Calculated properties

With r2SCAN, we obtain for RuAgSn4 (I4/mcm) an EFG tensor eigenvalue Vzz for Ru of 1.38 ×10²¹ V/m², a Ru quadrupolar asymmetry parameter ηQ of 0.00, a magnitude of e²qQ/h at the Ru site of 15.4 MHz, a frequency of the uppermost Ru NQR line of 4.61 MHz, an EFG tensor eigenvalue Vzz for Ag of -9.97 ×10²¹ V/m² and an Ag quadrupolar asymmetry parameter ηQ of 0.00.

Calculations on Ca2CuGa3Pt4 (No. 115) with r2SCAN yield an EFG tensor eigenvalue Vzz for Ca of 1.45 ×10²¹ V/m², a Ca quadrupolar asymmetry parameter ηQ of 0.18, a magnitude of e²qQ/h at the Ca site of 1.43 MHz, a frequency of the uppermost Ca NQR line of 0.306 MHz, an EFG tensor eigenvalue Vzz for Cu of -0.36 ×10²¹ V/m² and a Cu quadrupolar asymmetry parameter ηQ of 0.00.

With r2SCAN, we obtain for F2O2Sr2 (No. 12) an EFG tensor eigenvalue Vzz for Sr of 3.38 ×10²¹ V/m², a Sr quadrupolar asymmetry parameter ηQ of 0.39, a magnitude of e²qQ/h at the Sr site of 24.9 MHz, a frequency of the uppermost Sr NQR line of 4.10 MHz, an EFG tensor eigenvalue Vzz for O of 30.2 ×10²¹ V/m² and an O quadrupolar asymmetry parameter ηQ of 0.07.

With r2SCAN, we obtain for Mg3N8Ta3Ti (No. 166) an EFG tensor eigenvalue Vzz for Mg of 0.17 ×10²¹ V/m², a Mg quadrupolar asymmetry parameter ηQ of 0.56, a magnitude of e²qQ/h at the Mg site of 0.820 MHz, a frequency of the uppermost Mg NQR line of 0.233 MHz, an EFG tensor eigenvalue Vzz for Ti of -0.88 ×10²¹ V/m² and a Ti quadrupolar asymmetry parameter ηQ of 0.00.

With r2SCAN, we obtain for Rb2LiAlH6 (P-3m1) an EFG tensor eigenvalue Vzz for H of 0.47 ×10²¹ V/m², a H quadrupolar asymmetry parameter ηQ of 0.33, a magnitude of e²qQ/h at the H site of 0.033 MHz and a frequency of the uppermost H NQR line of 0.027 MHz.

With r2SCAN+rVV10, we obtain for ClInO3Te (No. 14) an EFG tensor eigenvalue Vzz for In of 9.01 ×10²¹ V/m², an In quadrupolar asymmetry parameter ηQ of 0.98, a magnitude of e²qQ/h at the In site of 168 MHz, a frequency of the uppermost In NQR line of 25.7 MHz, an EFG tensor eigenvalue Vzz for Te of -48.2 ×10²¹ V/m² and a Te quadrupolar asymmetry parameter ηQ of 0.03.

Calculations on Pd3Bi2P (Cmcm) with r2SCAN yield an EFG tensor eigenvalue Vzz for Bi of 24.8 ×10²¹ V/m², a Bi quadrupolar asymmetry parameter ηQ of 0.29, a magnitude of e²qQ/h at the Bi site of 253 MHz, a frequency of the uppermost Bi NQR line of 41.8 MHz, an EFG tensor eigenvalue Vzz for P of -4.54 ×10²¹ V/m² and a P quadrupolar asymmetry parameter ηQ of 0.67.

Calculations on dimagnesium silicate (No. 122) with r2SCAN yield an EFG tensor eigenvalue Vzz for O of 4.81 ×10²¹ V/m², an O quadrupolar asymmetry parameter ηQ of 0.47, a magnitude of e²qQ/h at the O site of 2.98 MHz and a frequency of the uppermost O NQR line of 0.858 MHz.